DFT results

rev-vdW-DF2//r²SCAN+rVV10 gives the (10-10) surface of GaN, capped with one NH2 per top-layer Ga and one H per top-layer N, in which 4.1 NH2 per nm² have been replaced by F (0.99 nm² surface cell) a vacuum level offset between the modified and unmodified surfaces (modified minus unmodified), referenced to the bulk-like region of the slab of 1.48 eV.

r²SCAN-D4/SMD//B3LYP-D4 gives the aqueous cleavage of the Si-O bond of Si(OSi(OH)3)F2-OSi(OH)3 (a cluster model of SiO2) by acid hydrolysis with H3O⁺ (3 additional explicit water molecules, 1 M etchant, associative mechanism) (remark: this method missed its lab check; the change with temperature is unreliable; probably too high, as the hydronium must stay beside the bond) a log10 of the reaction rate per bond in 1/s from the Eyring equation at 80 °C with 1 M etchant of 0.6 and a log10 of the reaction rate per bond in 1/s from the Eyring equation at 160 °C with 1 M etchant of 0.7.

HSE predicts that an O vacancy near the interface of Al2O3 on Si(001) (2.8 Å into the amorphous Al2O3 from interface 1, the upper (001) face of Si against Al2O3, total charge 0, reaction: the O vacancy + H2 → 2 H on its cations) (remark: one path at one site in one model; not checked against measurements) has a barrier for the forward reaction of 0.78 eV, a reverse barrier of 1.87 eV and an energy difference between final and initial states, E_f − Ei of -1.10 eV.

TASK on r²SCAN geometries gives 1.3×10²¹ cm⁻³ Mg-doped SiC (polytype 4H, P63mc, C-site dopant fraction 2.78%) (periodic array of neutral dopants, site beside 4 Si (quasi-cubic), at the undoped r2SCAN lattice, site symmetry 1, no spin-orbit coupling) (remark: not checked against measurements; another form is close in energy, and other methods may prefer it) an Ev(doped) − Ev(undoped) for the lowest sublevel of the split edge of -0.150 eV, a spectral weight of the lowest VBM-derived level of 42 %, a doping-induced shift of the second-lowest VBM-derived level of -0.109 eV and a spectral weight in the next-to-lowest level arising from valence band edge splitting of 43 %.

DD-RSH-CAM gives a Be dopant on a Pb site in rock-salt lead selenide a d_min(Be–Se), q = 0 of 2.16 angstrom and a Be off-site displacement, q = 0 of 1.28 angstrom.

r²SCAN gives a Si dopant on a Hf site in HZO (space group Pc, no. 7) (N↑ − N↓ equivalent to 0 μB at q = 0 and 1 μB at q = -1, higher-lying local minimum at q = 0) an offset ΔQ of the potential energy curve minima for charge states 0 and -1 of 4.85 amu^½ Å and a maximum ionic displacement between the 0 and -1 charge states of 0.45 angstrom.

r²SCAN ΔSCF on r²SCAN+rVV10 geometries gives a C atom (bonded to H and 2 C, and to 2 Mo of the surface; C-C 1.48 to 1.52 Å, C-surface Mo 2.24 to 2.61 Å) of intact adsorbed CoCp2 on uncovered (110) face of molybdenum (at a coverage of 0.89/nm²) (remark: not checked against measurements; partly dissociated, with a bond stretched by over 18%) a work-function-corrected C 1s binding energy shift vs. C with 4 bonded H neighbours in CH4 vapour (Φ of the adsorbate-free surface added) of -2.16 eV, a C 1s binding-energy shift excluding final-state relaxation, with the pre-adsorption surface work function added (reference: C bonded to 4 H in gas-phase CH4) of 2.19 eV and a final-state (FS) term of the C 1s CLS (ref. C bound to 4 H in CH4 gas, adsorbate-free surface WF added) of -4.35 eV.

HSE predicts that a trivalent silicon center (three Si-Si back bonds) plus added oxygen near the (001) Si/Si2N2O boundary (1.0 Å deep in Si, measured from interface 2) (remark: one site in one model; shallow levels aren't counted; a lower structure may be missing; the passivant also bonds to other atoms) has an equilibrium charge state for any Fermi level position in the Si gap of -1 e.

HSE06 (relaxed in HSE06) gives a single N-for-O substitution in an amorphous oxide with cation composition In:Ga:Zn = 4:1:1 (averaged over sites) (remark: a learned potential made the glass; not checked against measurements, and a related check on crystals missed; the RPA puts such levels lower in energy) an Ec − ε(+/−) of 0.52 eV.

harmonic transition-state theory on rev-vdW-DF2 gives the reaction Hf(NH3)CpCl3* → HfCpCl3* + NH3* on Hf/N-terminated HfN(100) (remark: this method missed its lab check on barriers; an adsorbate's ring lies on the surface, and has nearly left its metal; the barrier may be far too high, as the path may not begin at the reactant's lowest pose) a log10 of the forward rate constant in s⁻¹ at 200 °C of 2.0, a log10 of the forward rate constant in s⁻¹ at 300 °C of 3.9 and a log10 of the forward rate constant in s⁻¹ at 400 °C of 5.3.

HSE predicts that Ti on Y's site in cubic Y2O3 (space group Ia-3) (in its lowest form at each charge) (remark: the supercell may bias an open shell's anisotropy; not checked against measurements) has a minimum principal component of the elastic dipole tensor for q = 0 (positive = expansive) of -10.2 eV, a median of the three elastic dipole tensor eigenvalues for the defect with charge 0 (positive when the crystal tends to expand) of -10.2 eV and a maximum eigenvalue of the elastic dipole tensor Pij for q = 0 (positive = expansive) of -9.0 eV.

LAK on r²SCAN geometries gives an O atom (bonded to 3 In; 2.85 Å from the defect) at an O vacancy (charge +2; the missing O was bonded to 3 In and 1 Ga; nearest metals Ga at 2.0 Å, In at 2.3 Å, In at 2.4 Å, In at 2.9 Å and In at 3.5 Å) in amorphous In-Ga-Zn-O (In:Ga:Zn = 10:1:1) (remark: such values missed their lab check; a learned potential made the glass; includes a lasting rearrangement of the glass) a NQCC C_Q for ¹⁷O of 5.07 MHz.

DD-PBE0 on HSE06 geometries predicts that an Au interstitial defect in 4H-silicon carbide (space group P63mc, no. 186) (4H polytype, charge 0, spin 1/2, about C1 symmetry, nucleus: C with 3 Si at 1.81 to 1.90 Å and 1 Au at 2.01 Å, 2.43 Å from the atom with the most spin) (remark: this charge is never the stable one) has an isotropic ¹³C hyperfine coupling constant of 21.9 MHz, a dipolar ¹³C hyperfine coupling constant T (A∥ = a_iso + 2T) of 7.34 MHz and a net unpaired spin inside the atomic Voronoi polyhedron of 0.071 electrons.

ωB97M-V/SMD//B3LYP-D4 gives the aqueous oxidation of the Si-Si bond of SiH2F-SiH3 (a cluster model of silicon) by H2O2 with NH3 (3 further explicit waters, etchant at 1 mol/L, its parts already together, multistep oxidation) (remark: this method missed its lab check) a ΔG of the reactant complex vs. separated reactants (25 °C) of 20.4 kJ mol⁻¹, a ΔG‡(TS1) relative to separated reactants (Si–O formation + 2 H transfers, 25 °C) of 31.0 kJ mol⁻¹, a G_rel of the intermediate (adduct, 25 °C, separated reactants as reference) of -0.8 kJ mol⁻¹, a G(TS2) − G(separated reactants) for Si–O bond making, Si–Si and O–O bond breaking and H transfer at 25 °C of 32.5 kJ mol⁻¹ and a relative free energy of the product complex (PC) at 25 °C, with the sum of the isolated reactants set to zero of -528.6 kJ mol⁻¹.

B3LYP-D4/C-PCM with no outer waters gives aqueous [Fe(C3H4N2)2(OH)(H2O)3]²⁺ (octahedral, sextet, ligand bound by 2 ring N, protonated at ring N ×2; ligand, in any protonation state: pyrazole) a harmonic wavenumber of the highest-frequency mode of 3815 cm⁻¹.

harmonic transition-state theory on optB88-vdW//rev-vdW-DF2 gives the reaction Mo(NH3)Cl3* → Mo(HCl)(NH2)Cl2* on Mo/N-terminated β-Mo2N(001) (remark: the same calculation in rev-vdW-DF2 missed its lab check on barriers; the barrier may be far too high, as the path may not begin at the reactant's lowest pose; only an estimate, as no saddle converged) a log10 of the forward rate constant in s⁻¹ at 200 °C of -3.3, a log10 of the forward rate constant in s⁻¹ at 300 °C of -0.5, a log10 of the forward rate constant in s⁻¹ at 400 °C of 1.5 and a log10 kb(300 °C) in s⁻¹, backward reaction of 9.5.

PBEsol on HSE06 geometries gives Ca on Al's site next to interstitial Cu in α-Al2O3 (space group R-3c) (charge +1, spin 1/2, about C1 symmetry, nucleus: Ca with 6 O at 2.06 to 2.31 Å, part of the defect, 3.86 Å from the atom with the most spin) a ⁴³Ca quadrupolar coupling constant CQ of -4.09 MHz and a net unpaired spin inside the atomic Voronoi polyhedron of 0.003 electrons.

r²SCAN+rVV10 on rescaled rev-vdW-DF2 geometries predicts that inward transport of atomic carbon at the Al3Ti (110) facet terminated by aluminum (carbon at 1.4 atoms per nm², moving from its lowest energy minimum at depths up to 2.15 Å to its lowest at depths of 2.15 to 5 Å) (remark: not checked against measurements; a whole plane shifted sideways, so it may depend on the slab's size) has an overall energy barrier without zero-point correction of 2.27 eV.

r²SCAN+rVV10 predicts that one Ne atom in a-MgAl2O4 (at one cell's bottleneck, in a ring of 5 Al and 5 O atoms, centred 1.16 Å from the nearest atom of the undisturbed glass, closest contact Ne to Al 2.15 Å) (remark: a learned potential made the glass; bonds of the glass change) has a jump distance of 3.8 angstrom, a max. net displacement of a matrix atom in the diffusion jump of 0.7 angstrom, a hopping barrier for that one jump from its shallower minimum, using coarser settings of 0.63 eV and a saddle-point energy of that single hop relative to its lower-energy endpoint (lower-precision settings) of 1.60 eV.

rev-vdW-DF2 gives O adlayer on the mixed Al/Ru-terminated RuAl(110) surface (surface cell area 1.01 nm²) (remark: the surface itself rearranges; lies above a mixture of thinner and denser layers in rev-vdW-DF2; may be far too high, as forms that rebuild the surface were set aside) a work function at a coverage of 13.8 per nm² of 5.63 eV and a mean atoms-in-molecules (Bader) net charge per adsorbate at 13.8 per square nanometre of -1.38 e.

r²SCAN+rVV10 predicts that the reaction Si-Si + NH3 → Si-NH2 + H-Si of one molecule with one Si-Si bond in amorphous SiO_x (x = 1.75) in a supercell of composition Si40O70 (at one 2.3 Å bond picked for a low product, with the attacked Si bonded to 3 O and 1 Si, and the leaving Si to 3 O and 1 Si at angles of 110°, 110° and 111° to the bond, with the molecule beside it, before it reacts) (remark: the glass is a bond-switching model) has a Si(attacked)–Si(leaving) distance of 2.30 angstrom, a distance between the attacked Si and the N of the molecule of 2.01 angstrom, a distance of the transferred hydrogen atom from the molecule's nitrogen atom of 1.02 angstrom and a distance between the leaving Si and the transferred H of 3.32 angstrom.

rev-vdW-DF2 predicts that SiH3SiH2* on Ni/Si-terminated NiSi(111) bearing 1.3 pre-adsorbed N,N′-diisopropylacetamidinate (iPr-amd) ligands per nm² (1.54 nm² cell, iPr-amd: N,N'-diisopropylacetamidinate) has a d_min(Si_ads-Si_surf) of 2.37 angstrom, a Si–H bond length in the adsorbate of 1.50 angstrom and an internal Si-Si bond length of the adsorbate of 2.35 angstrom.

LDA predicts that a rutile (100) TiO2/HfO2 SL (fully relaxed P2/m cell, 7/1 cation-plane repeat, ideal rutile coordinate system) (remark: the same calculation in PBEsol on the r2SCAN+rVV10 structure missed its lab check; the rutile cell can't hold a distortion that may lower it) has a high-frequency dielectric constant along a of 7.08, a high-frequency relative permittivity ε∞ in the b direction of 7.15 and an ε∞ (E ∥ c) of 8.34.

HISS gives N on O's site near the interface of Al2O3 on GaN(0001) (1.1 Å into the amorphous Al2O3 from interface 1, the Ga face, (0001), of GaN against Al2O3, at a site bonded to 2 Al + 1 Ga) (remark: one site in one model; shallow levels aren't counted; includes a wider rearrangement of the stack; its depth differs with its charge) a stable charge state at the VBM of GaN of 4 e and a charge state with the lowest formation energy for EF at the CBM of GaN of -1 e.

HSE gives wurtzite-type ZnO containing Y at 12.5% of cation sites and charge-balancing cation vacancies at 6.25% of cation sites (cell and ions relaxed to zero stress, single Zn39Y6O48 SQS cell) (remark: not checked against measurements) a thickness-extensional coupling factor squared, k_t² of 10.5 %.

r²SCAN gives an O atom (bonded to 1 In, 1 Ga and 2 Zn; 3.58 Å from the defect) at an O vacancy holding one H (charge -1; as H on metal; the missing O was bonded to 2 In and 2 Zn; nearest metals Zn at 1.5 Å, In at 1.7 Å, Zn at 2.1 Å, In at 2.5 Å and In at 3.5 Å) in amorphous In-Ga-Zn-O (In:Ga:Zn = 2:1:3) (remark: not checked against measurements; a learned potential made the glass; it may ionize in a larger cell; metals trap two of the electrons, and in HSE06 such forms are almost never as stable as charge +1; without the cell's charged background, about 0.2 eV higher per unit of positive charge; with the core hole its sign may differ) an initial-state chemical shift of the O 1s binding energy from its mean in the defect-free film of 0.39 eV and an O 1s binding energy shift in the initial-state approximation, relative to the same atom without the defect of 0.05 eV.

rev-vdW-DF2 on r²SCAN+rVV10 geometries gives the reaction Si-O + H2O → Si-OH + H-O of one molecule with one Si-O bond in a-TiSi2O6 (averaged over 3 representative bonds) (remark: the same calculation in r2SCAN+rVV10 missed its lab check on reaction energies; a learned potential made the glass; the search is unsure in glasses with a metal; at some sites the attacked bond doesn't fully break) an energy change on reaction, starting from the free gas and the gas-free glass (negative when favoured) of 0.12 eV.

LAK on r²SCAN geometries gives an O atom (bonded to 4 Zn; 3.05 Å from the defect) at interstitial H (charge +1; as a hydroxyl; nearest metals Zn at 2.3 Å, Zn at 2.5 Å, In at 2.6 Å, In at 2.9 Å and Zn at 2.9 Å) in amorphous indium zinc oxide with an atomic In:Zn ratio of 1:3 (remark: such values missed their lab check; a learned potential made the glass; includes a lasting rearrangement of the glass) a NQCC C_Q for ¹⁷O of 1.50 MHz.

optB88-vdW//rev-vdW-DF2 predicts that the reaction Ni(Me-amd)* → Ni* + Me-amd* on Si-terminated NiSi2(111) precovered with 5.2 CH3 per nm² (1.15 nm² cell, Me-amd: N,N'-dimethylacetamidinate) (remark: this method puts whole depositions too far uphill) has an energy change of the surface reaction, each species adsorbed on its own of 0.24 eV.

r²SCAN on HSE06 geometries gives B on Si's site next to N on O's site in HfSiO4 (space group I41/amd) (charge -1, spin 1/2, about Cs symmetry, nucleus: B with 3 O at 1.50 to 1.51 Å and 1 N at 1.55 Å, part of the defect, 1.55 Å from the atom with the most spin) a CQ(¹¹B) of -0.64 MHz and a net unpaired spin inside the atomic Voronoi polyhedron of -0.004 electrons.

LC-ωPBE-D3(BJ)/SMD//B3LYP-D4 with no outer waters gives the aqueous conversion of [Cd(C2H3O2)2(H2O)3] (distorted octahedral, singlet, ligand bound by 3 carboxyl O) to [Cd(C2H3O2)2(H2O)2] (octahedral, singlet, ligand bound by 4 carboxyl O) (balanced by liquid water; ligand, in any protonation state: acetate) (remark: not checked against measurements) a standard free energy change ΔG° at 25 °C of -7.2 kJ mol⁻¹.

r²SCAN+rVV10 gives the band of the antisymmetric Si-Cl stretch of Cl bonded to Si (2 modes per cell) at the reacting site after the step O-Si(SiCl3)Cl2* + H2O → O-Si(SiCl3)Cl(OH)* + HCl (earlier: Si2Cl6 binds at O-H and loses Cl as HCl; SiCl3 = trichlorosilyl) on amorphous InGaZnO4 slab bearing 6.9 OH per square nanometer of surface (cell area 1.2 nm²) (remark: one small patch, and a learned potential made the glass; the product may have lower forms) an average interatomic distance in the bonds that stretch of 2.048 angstrom and an interatomic force constant along the bond axis, from the Cartesian Hessian of 14.8 eV/Å².